Simulation summary

ordered Ga$_{0.5}$Al$_{0.5}$As$_{0.5}$Sb$_{0.5}$ (#156), neutral missing Al atom (next to 3 As and 1 Sb), 36-atom cell, μ$_i$ = μ$_i$(pure element) by PET-OMat-S (machine-learned potential) => defect formation enthalpy ΔH$_f$ 2.92 eV
BaInVF6 (P3m1), neutral V interstitial, 27-atom cell, from the pure elements by DFT-HSE06 (remark: doubtful: it includes the strain energy of another functional's geometry) => defect formation enthalpy ΔH$_f$ 0.26 eV
NiZr$_3$Hf$_3$Sb$_2$ (#157), neutral interstitial H atom, 27-atom cell, μ$_i$ = μ$_i$(pure element) by DFT-r2SCAN => defect formation enthalpy ΔH$_f$ -0.57 eV
Bi$_4$Ni$_4$Zr$_2$Hf (#42), neutral missing Ni atom, 33-atom cell, μ$_i$ = μ$_i$(pure element) by DFT-r2SCAN => defect formation enthalpy ΔH$_f$ 1.05 eV
Al$_6$GaP$_3$As$_4$ (#2), neutral missing As atom (next to 4 Al and 2 Ga), 28-atom cell, μ$_i$ = μ$_i$(pure element) by rSCAN (remark: doubtful: it includes the strain energy of another functional's geometry) => defect formation enthalpy ΔH$_f$ 0.44 eV
Pt$_3$V$_2$Se$_5$Te$_5$ (#1), neutral Pt interstitial, 30-atom cell, μ$_i$ = μ$_i$(pure element) by MACE-MPA-0 (machine-learned potential) (remark: doubtful: it includes the strain energy of another functional's geometry) => defect formation enthalpy ΔH$_f$ 1.05 eV
Hf$_{2}$Ta$_{2}$SSe$_{7}$ (P3m1), neutral selenium vacancy (site 4 of 7), 36-atom cell, from the pure elements by DFT-r2SCAN (remark: doubtful: it includes the strain energy of another functional's geometry) => defect formation enthalpy ΔH$_f$ 3.77 eV
ordered Mg$_{0.5}$Hg$_{0.5}$S (#166), neutral S interstitial, 28-atom cell, μ$_i$ = μ$_i$(pure element) by DFT (LDA) (remark: doubtful: it includes the strain energy of another functional's geometry) => defect formation enthalpy ΔH$_f$ 0.70 eV
TaRuGe (P-6m2), neutral Ge vacancy, 36-atom cell, from the pure elements by DFT-r2SCAN => defect formation enthalpy ΔH$_f$ 2.78 eV
Y$_4$SiSeS$_2$ (#10), neutral missing S atom (site 1 of 2), 32-atom cell, μ$_i$ = μ$_i$(pure element) by r²SCAN-L (remark: doubtful: it includes the strain energy of another functional's geometry) => defect formation enthalpy ΔH$_f$ 4.83 eV
ordered In$_{0.875}$Ga$_{0.125}$Sb (#25), neutral Ga-on-Sb antisite defect (site 2 of 6), 32-atom cell, μ$_i$ = μ$_i$(pure element) by DFT-HSE06 (remark: doubtful: it includes the strain energy of another functional's geometry) => defect formation enthalpy ΔH$_f$ 1.76 eV
Co$_4$Y$_2$Si$_3$P (#99), neutral missing Y atom (next to 8 Co, 4 P and 4 Si), 40-atom cell, μ$_i$ = μ$_i$(pure element) by MACE-MPA-0 (machine-learned potential) => defect formation enthalpy ΔH$_f$ 4.22 eV